First-principles data

gas-phase reaction NbHF4 → NbF3 + HF by transition-state theory on ωB97M-V//PBE0-D3(BJ) (remark: not checked against measurements; the products need a change of spin) => decadic logarithm of k∞ in s⁻¹ at a temperature of 200 °C -10.6, decadic logarithm of k∞ in s⁻¹ at a temperature of 300 °C -6.3, decadic logarithm of k∞ in s⁻¹ at a temperature of 400 °C -3.3
gas-phase reaction BiH2(OMe) → BiH + MeOH by transition-state theory on PBE0-D3(BJ) (remark: not checked against measurements; the products need a change of spin) => decadic logarithm of k∞ in s⁻¹ at a temperature of 200 °C -2.9, decadic logarithm of k∞ in s⁻¹ at a temperature of 300 °C 0.0, decadic logarithm of k∞ in s⁻¹ at a temperature of 400 °C 2.0
gas-phase reaction Bi(NEt2)3 → Bi(NHEt)(NEt2)2 + C2H4 by transition-state theory on r2SCAN-D4//PBE0-D3(BJ) (remark: not checked against measurements) => decadic logarithm of k∞ in s⁻¹ at a temperature of 200 °C -12.8, decadic logarithm of k∞ in s⁻¹ at a temperature of 300 °C -8.3, decadic logarithm of k∞ in s⁻¹ at a temperature of 400 °C -5.0
gas-phase reaction BH2(NEtMe) → BH2(NHMe) + C2H4 by transition-state theory on PBE0-D3(BJ) (remark: not checked against measurements) => decadic logarithm of k∞ in s⁻¹ at a temperature of 200 °C -25.6, decadic logarithm of k∞ in s⁻¹ at a temperature of 300 °C -18.6, decadic logarithm of k∞ in s⁻¹ at a temperature of 400 °C -13.7
the gas-phase reaction AlH2Cl → AlH + HCl by transition-state theory on ωB97M-V//PBE0-D3(BJ) (remark: not checked against measurements) => decadic logarithm of k∞ in s⁻¹ at a temperature of 200 °C -19.5, decadic logarithm of k∞ in s⁻¹ at a temperature of 300 °C -13.6, decadic logarithm of k∞ in s⁻¹ at a temperature of 400 °C -9.5
the gas-phase reaction WHF4 → WF3 + HF by transition-state theory on ωB97M-V//PBE0-D3(BJ) (remark: not checked against measurements; the products need a change of spin) => decadic logarithm of k∞ in s⁻¹ at a temperature of 200 °C -7.9, decadic logarithm of k∞ in s⁻¹ at a temperature of 300 °C -4.2, decadic logarithm of k∞ in s⁻¹ at a temperature of 400 °C -1.5
the gas-phase reaction W(OMe)5 → WH(OMe)4 + HCHO by transition-state theory on ωB97M(2)//PBE0-D3(BJ) (remark: not checked against measurements; the saddle lies below the separated products; the functionals disagree widely) => decadic logarithm of k∞ in s⁻¹ at a temperature of 200 °C -9.3, decadic logarithm of k∞ in s⁻¹ at a temperature of 300 °C -5.5, decadic logarithm of k∞ in s⁻¹ at a temperature of 400 °C -2.7
the gas-phase reaction ZnCl(NEt2) → ZnHCl + EtN=CHMe by transition-state theory on PBE0-D3(BJ) (remark: not checked against measurements) => decadic logarithm of k∞ in s⁻¹ at a temperature of 200 °C -6.1, decadic logarithm of k∞ in s⁻¹ at a temperature of 300 °C -2.6, decadic logarithm of k∞ in s⁻¹ at a temperature of 400 °C -0.2
the gas-phase reaction AlH2(OiPr) → AlH2(OH) + propene by transition-state theory on PBE0-D3(BJ) (remark: not checked against measurements) => decadic logarithm of k∞ in s⁻¹ at a temperature of 200 °C -14.4, decadic logarithm of k∞ in s⁻¹ at a temperature of 300 °C -9.5, decadic logarithm of k∞ in s⁻¹ at a temperature of 400 °C -5.9
gas-phase reaction GeEt2 → GeHEt + C2H4 by transition-state theory on ωB97M-V//PBE0-D3(BJ) (remark: not checked against measurements; the saddle lies below the separated products) => decadic logarithm of k∞ in s⁻¹ at a temperature of 200 °C 4.3, decadic logarithm of k∞ in s⁻¹ at a temperature of 300 °C 5.8, decadic logarithm of k∞ in s⁻¹ at a temperature of 400 °C 6.9
the gas-phase reaction TiCp(OMe)3 → TiCpH(OMe)2 + HCHO by transition-state theory on CCSD(T)//PBE0-D3(BJ) (remark: not checked against measurements) => decadic logarithm of k∞ in s⁻¹ at a temperature of 200 °C -12.8, decadic logarithm of k∞ in s⁻¹ at a temperature of 300 °C -8.3, decadic logarithm of k∞ in s⁻¹ at a temperature of 400 °C -5.1
the gas-phase reaction GaCl2(OiPr) → GaCl2(OH) + propene by transition-state theory on ωB97M-V//PBE0-D3(BJ) (remark: not checked against measurements) => decadic logarithm of k∞ in s⁻¹ at a temperature of 200 °C -13.2, decadic logarithm of k∞ in s⁻¹ at a temperature of 300 °C -8.4, decadic logarithm of k∞ in s⁻¹ at a temperature of 400 °C -5.1
the gas-phase reaction Sc(iPr)3 → ScH(iPr)2 + propene by transition-state theory on CCSD(T)//PBE0-D3(BJ) (remark: not checked against measurements; the saddle lies below the separated products) => decadic logarithm of k∞ in s⁻¹ at a temperature of 200 °C 4.9, decadic logarithm of k∞ in s⁻¹ at a temperature of 300 °C 6.3, decadic logarithm of k∞ in s⁻¹ at a temperature of 400 °C 7.3
the gas-phase reaction SiH2(NMe2)2 → Si(NMe2)2 + H2 by transition-state theory on r2SCAN-D4//PBE0-D3(BJ) (remark: not checked against measurements) => decadic logarithm of k∞ in s⁻¹ at a temperature of 200 °C -18.2, decadic logarithm of k∞ in s⁻¹ at a temperature of 300 °C -12.6, decadic logarithm of k∞ in s⁻¹ at a temperature of 400 °C -8.7
gas-phase reaction SiMe(NMe2)3 → SiHMe(NMe2)2 + MeN=CH2 by transition-state theory on r2SCAN-D4//PBE0-D3(BJ) (remark: not checked against measurements) => decadic logarithm of k∞ in s⁻¹ at a temperature of 200 °C -22.1, decadic logarithm of k∞ in s⁻¹ at a temperature of 300 °C -15.9, decadic logarithm of k∞ in s⁻¹ at a temperature of 400 °C -11.6
gas-phase reaction Ti(C5Me5)Et3 → Ti(C5Me5)HEt2 + C2H4 by transition-state theory on PBE0-D3(BJ) (remark: not checked against measurements) => decadic logarithm of k∞ in s⁻¹ at a temperature of 200 °C -3.4, decadic logarithm of k∞ in s⁻¹ at a temperature of 300 °C -0.5, decadic logarithm of k∞ in s⁻¹ at a temperature of 400 °C 1.5
the gas-phase reaction Sn(NEt2)2 → Sn(NHEt)(NEt2) + C2H4 by transition-state theory on ωB97M-V//PBE0-D3(BJ) (remark: not checked against measurements) => decadic logarithm of k∞ in s⁻¹ at a temperature of 200 °C -15.2, decadic logarithm of k∞ in s⁻¹ at a temperature of 300 °C -10.2, decadic logarithm of k∞ in s⁻¹ at a temperature of 400 °C -6.7
gas-phase reaction Ti(OMe)3(OEt) → TiH(OMe)3 + MeCHO by transition-state theory on PBE0-D3(BJ) (remark: not checked against measurements; the saddle lies below the separated products) => decadic logarithm of k∞ in s⁻¹ at a temperature of 200 °C -10.6, decadic logarithm of k∞ in s⁻¹ at a temperature of 300 °C -6.4, decadic logarithm of k∞ in s⁻¹ at a temperature of 400 °C -3.3
gas-phase reaction SiF3(NHiPr) → SiF3(NH2) + propene by transition-state theory on PBE0-D3(BJ) (remark: not checked against measurements) => decadic logarithm of k∞ in s⁻¹ at a temperature of 200 °C -18.8, decadic logarithm of k∞ in s⁻¹ at a temperature of 300 °C -13.2, decadic logarithm of k∞ in s⁻¹ at a temperature of 400 °C -9.2
the gas-phase reaction GaH2Ph → GaH + C6H6 by transition-state theory on ωB97M-V//PBE0-D3(BJ) (remark: not checked against measurements) => decadic logarithm of k∞ in s⁻¹ at a temperature of 200 °C -16.3, decadic logarithm of k∞ in s⁻¹ at a temperature of 300 °C -11.1, decadic logarithm of k∞ in s⁻¹ at a temperature of 400 °C -7.4
gas-phase reaction Zn(NiPr2)2 → ZnH(NiPr2) + iPrN=CMe2 by transition-state theory on ωB97M(2)//PBE0-D3(BJ) (remark: not checked against measurements) => decadic logarithm of k∞ in s⁻¹ at a temperature of 200 °C -6.2, decadic logarithm of k∞ in s⁻¹ at a temperature of 300 °C -2.7, decadic logarithm of k∞ in s⁻¹ at a temperature of 400 °C -0.3
the gas-phase reaction B(NHMe)3 → BH(NHMe)2 + HN=CH2 by transition-state theory on r2SCAN-D4//PBE0-D3(BJ) (remark: not checked against measurements) => decadic logarithm of k∞ in s⁻¹ at a temperature of 200 °C -21.9, decadic logarithm of k∞ in s⁻¹ at a temperature of 300 °C -15.9, decadic logarithm of k∞ in s⁻¹ at a temperature of 400 °C -11.6
gas-phase reaction BH2(NiPr2) → BH3 + iPrN=CMe2 by transition-state theory on r2SCAN-D4//PBE0-D3(BJ) (remark: not checked against measurements; the saddle lies below the separated products) => decadic logarithm of k∞ in s⁻¹ at a temperature of 200 °C -6.1, decadic logarithm of k∞ in s⁻¹ at a temperature of 300 °C -2.3, decadic logarithm of k∞ in s⁻¹ at a temperature of 400 °C 0.1
gas-phase reaction AsH2(NiPr2) → AsH3 + iPrN=CMe2 by transition-state theory on r2SCAN-D4//PBE0-D3(BJ) (remark: not checked against measurements) => decadic logarithm of k∞ in s⁻¹ at a temperature of 200 °C -10.6, decadic logarithm of k∞ in s⁻¹ at a temperature of 300 °C -6.4, decadic logarithm of k∞ in s⁻¹ at a temperature of 400 °C -3.4